First-principles data

At the RPBE level, S substituted for Cu at the (211) twin boundary of θ-phase CuAl2 (area per solute atom of 0.74 nm²) (remark: not checked against measurements; the solute relaxes over 1 Å off that site) shows a ΔE_seg for the lowest-energy segregation site, bulk CuAl2 substitutional reference (negative = attractive) of -0.46 eV.